Computed values

MgZnGa2Al2O8 (space group Imm2) (-1% biaxial strain in the (001) plane) was studied in DFT-r2SCAN, where its average volume per atom equals 10 Å^3/atom.

Within GAM, YHg2Al2 (space group I4/mmm) is found to have an average volume per atom of 22 Å^3/atom.

Ag2CdSiSTe3 (space group Cm) (Cm order with 67% unlike pairs) was studied in DFT-HSE06, where its average volume per atom equals 29 Å^3/atom.

SrMgCu4Sn2 (space group R-3m) was studied in DFT-PBEsol, where its average volume per atom equals 19 Å^3/atom.

LaHgGa (space group P6_3/mmc) was studied in DFT-PBEsol, where its average volume per atom equals 24 Å^3/atom.

MoCr2Ge (space group Ama2) was studied in PET-OMat-S (machine-learned potential), where its average volume per atom equals 13 Å^3/atom.

ZnInGaSe3Te (space group P1) (P1 order with 67% unlike pairs) was studied in PET-OMat-S (machine-learned potential), where its average volume per atom equals 29 Å^3/atom.

Within DFT-r2SCAN, MgHgZnTe3 (space group Imm2) is found to have an average volume per atom of 33 Å^3/atom.